Calculated properties

orthorhombic TcP3 (space group Pnma); r²SCAN; single-crystal elastic constant C11: 423 GPa; single-crystal elastic constant C12: 38.6 GPa; single-crystal elastic constant C13: 103 GPa; single-crystal elastic constant C22: 277 GPa; single-crystal elastic constant C23: 102 GPa; single-crystal elastic constant C33: 362 GPa
Ca5TiSn4(BO3)10 (space group P-1); r²SCAN; single-crystal elastic constant C11: 287 GPa; single-crystal elastic constant C12: 67.3 GPa; single-crystal elastic constant C13: 107 GPa; single-crystal elastic constant C22: 172 GPa; single-crystal elastic constant C23: 101 GPa; single-crystal elastic constant C33: 219 GPa
orthorhombic Mg3Pd3Au2 (space group Pmmm); r²SCAN; single-crystal elastic constant C44: 75.3 GPa; single-crystal elastic constant C55: 58.3 GPa; single-crystal elastic constant C66: 69.6 GPa
Ni2ZnSn (space group Fm-3m); r²SCAN; single-crystal elastic constant C11: 177 GPa; single-crystal elastic constant C12: 146 GPa; single-crystal elastic constant C44: 76.4 GPa
Mo2B3 (space group Cmcm); r²SCAN; single-crystal elastic constant C44: 209 GPa; single-crystal elastic constant C55: 212 GPa; single-crystal elastic constant C66: 175 GPa
Rb2Mg(SeO4)2·6H2O (space group P21/c); r²SCAN; single-crystal elastic constant C11: 35.1 GPa; single-crystal elastic constant C12: 18.2 GPa; single-crystal elastic constant C13: 21.9 GPa; single-crystal elastic constant C22: 41.4 GPa; single-crystal elastic constant C23: 14.2 GPa; single-crystal elastic constant C33: 43.3 GPa
triclinic PtAuF6 (space group P-1); r²SCAN; single-crystal elastic constant C24: -4.2 GPa; single-crystal elastic constant C25: 5.5 GPa; single-crystal elastic constant C26: 4.1 GPa; single-crystal elastic constant C34: 8.7 GPa; single-crystal elastic constant C35: 2.8 GPa; single-crystal elastic constant C36: 2.3 GPa
orthorhombic BaHgSe2 (space group Pmc21); r2SCAN+rVV10; single-crystal elastic constant C44: 23.9 GPa; single-crystal elastic constant C55: 14.5 GPa; single-crystal elastic constant C66: 17.6 GPa
monoclinic Sc5ZrAs6 (space group C2/m); r²SCAN; single-crystal elastic constant C44: 79.3 GPa; single-crystal elastic constant C55: 78.8 GPa; single-crystal elastic constant C66: 65.5 GPa; single-crystal elastic constant C15: -18.9 GPa; single-crystal elastic constant C25: 19.3 GPa; single-crystal elastic constant C35: 0.1 GPa
orthorhombic DyNiSi2 (space group Cmcm); r²SCAN; single-crystal elastic constant C44: 94.1 GPa; single-crystal elastic constant C55: 74.3 GPa; single-crystal elastic constant C66: 84.4 GPa
AgScTe2 (space group P2/m); r2SCAN+rVV10; single-crystal elastic constant C44: 9.4 GPa; single-crystal elastic constant C55: 21.2 GPa; single-crystal elastic constant C66: 21.1 GPa; single-crystal elastic constant C15: -0.4 GPa; single-crystal elastic constant C25: -13.3 GPa; single-crystal elastic constant C35: -5.9 GPa
Ba2La2ZnW2O12 (space group R-3); r²SCAN; single-crystal elastic constant C15: 0.4 GPa